According to r2SCAN+rVV10, K2CaCdAs2 (P-4m2) has a distance to the next valence band of 0.00 eV. At the r2SCAN+rVV10 level, Sr6AsP2Cl3 (C2/m) shows a distance to the next valence band of 0.00 eV. At the r2SCAN level, K3BeH5 (I4/mcm) shows a distance to the next valence band of 0.64 eV. According to r2SCAN+rVV10, Sr6Bi3As (P21/c) has a distance to the next valence band of 0.00 eV.